Q: What does r2SCAN with a full core hole give for an O atom (neighbours Ga at 1.88 Å (which has 4 O), Ga at 1.90 Å (4 O), Ga at 1.91 Å (4 O); 2.08 Å from the defect) at an O vacancy (charge +2; the missing O was bonded to 3 Ga; nearest metals Ga at 2.0 Å, Ga at 2.1 Å, Ga at 2.2 Å, In at 3.2 Å and Ga at 3.7 Å) in non-crystalline In-Ga oxide of metal composition In:Ga = 1:2 (1 eV smearing, energy calibration from the experimental ZnO peak position) (remark: such values missed their lab check; a learned potential made the glass; includes a lasting rearrangement of the glass)?
A: The onset of the O K-edge absorption (where the cross-section reaches 0.25 Mb) is 533.05 eV, the centroid of the O K-edge absorption (over 528 to 548 eV) is 538.77 eV, the peak energy of the O K-edge absorption (1st of 3 peaks) is 534.4 eV, the peak energy of the O K-edge absorption (2nd of 3 peaks) is 537.4 eV and the peak energy of the O K-edge absorption (3rd of 3 peaks) is 546.3 eV.

Task: estimate the r2SCAN+rVV10 on rev-vdW-DF2 geometries result for an ordered monolayer of the silanetriol C10H7F17O3Si (O-H* + R-Si(OH)3 → O-Si(OH)2R* + H2O, R = 1H,1H,2H,2H-perfluorodecyl) on 4H-SiC(0001), with one OH on each top Si atom (molecular coverage 3.49 nm⁻², 2 per periodic cell) (remark: not checked against measurements; on the hexagonally stacked one of this polytype's two terraces; the silanes aren't cross-linked).
Answer: reaction energy per molecule (from the uncoated surface and the gas, negative if favourable) -1.31 eV